First-principles data

CdSnHg2Se4 (space group Pmn21), (010) surface, 15.0 Å film | N12 | electron affinity (EA): 3.48 eV